First-principles data

Calculations on the C_O-C_O associate in o-HfO2 (space group Pca2_1, No. 29) (charge +1, spin 1/2, on the O site with 4 Hf at a mean 2.18 Å and the O site with 4 Hf at a mean 2.18 Å, about C1 symmetry, nucleus: O with 4 Hf at 2.12 to 2.26 Å, 2.82 Å from the atom with the most spin) with HSE (remark: the electron may be partly the host's own) yield a ¹⁷O isotropic hyperfine coupling constant of -6.69 MHz, an electron–nuclear dipolar coupling constant T for ¹⁷O (A∥ = A_iso + 2T) of -2.32 MHz, a CQ(¹⁷O) of -1.57 MHz, an EFG asymmetry parameter η of 0.46, a Voronoi spin population of the atom of 0.018 electrons and a site-projected net spin of s character (PAW sphere) of 0.001 electrons.
With HSE, we obtain for the Ca_Ga-V_Ga associate in beta-Ga2O3 (space group C2/m, No. 12) (on the 4-fold O-coordinated Ga site (mean Ga–O 1.84 Å) and the 6-fold O-coordinated Ga site (mean Ga–O 2.00 Å), magnetic moment 2 μB in the +2 charge state and 1 μB in the +1 state, metastable configuration for charges +2 and +1) (remark: one charge is never the lowest (negative U); the same atoms are lower as another defect; may be a broken-symmetry spin state) a configuration-coordinate difference ΔQ between the q = +2 and q = +1 equilibrium geometries of 2.55 amu^½ Å and a ΔR_max between charge states +2 and +1 of 0.30 angstrom.
Calculations on an In atom (neighbours O at 2.07, 2.09, 2.14 and 2.24 Å; H at 1.80 Å; nearest metal Zn at 2.92 Å; 1.8 Å from the defect) at interstitial H (charge -1; as H on metal; nearest metals In at 1.8 Å, In at 1.9 Å, Zn at 2.8 Å, Ga at 2.9 Å and Zn at 3.2 Å) in amorphous In-Ga-Zn oxide (In:Ga:Zn = 5:1:3) with HSE06 ΔSCF on r2SCAN geometries (remark: not checked against measurements; a learned potential made the glass; usually not the lowest form at this charge; without the cell's charged background, about 0.2 eV higher per unit of positive charge) yield a core-electron binding energy shift ΔCEBE of In 3d from the In mean in the defect-free film of -0.09 eV.
With ωB97M-V/SMD//B3LYP-D4 with 12 explicit outer waters, we obtain for the conversion of aqueous [Co(C3H3O4)(H2O)5]²⁺ to [Co(C3H2O4)(H2O)4]⁺ and H⁺ accompanied by loss of one H2O (ligand, in any protonation state: malonate) (remark: this method missed its lab check; the method's mean absolute error on like measurements is 1.6 log units; a structure keeps a stray imaginary mode) a negative base-10 logarithm of the acid dissociation constant at 25 °C of -4.7 and a standard Gibbs free energy of reaction at 25 °C of -26.6 kJ/mol.
Calculations on an ordered monolayer of the alcohol C8H18O (R-OH → RO* + ½ H2, R = octyl) on bare Pt(111) (5 molecules per nm², 1 per cell) with rev-vdW-DF2 (remark: this kind of calculation missed its lab check; such changes were mostly too negative) yield a work function difference (coated minus uncoated) of -1.31 eV.
Calculations on hexagonal GaSe (space group P6_3/mmc, No. 194) (structure type: β-GaS) with r2SCAN+rVV10 yield a QTAIM atomic charge of Se surrounded by 3 Ga of -0.73 e and a gallium (Ga) Bader charge on the site next to 1 Ga and 3 Se of 0.73 e.
Calculations on the gas-phase dissociation La(OH)(OEt)2 → La(OH)(OEt) + OEt with r2SCAN-D4//ωB97X-D3(BJ) (remark: not checked against measurements; a structure keeps a stray imaginary mode) yield a 0 K bond dissociation energy of 4.36 eV.
With rev-vdW-DF2, we obtain for a parallel heterobilayer of CdCl2 on ZrSe2 with AbC BcA stacking (site order bottom to top, uppercase = anion, coherently strained layers) (remark: not checked against measurements) a calculated VBM–CBM gap of 0.47 eV.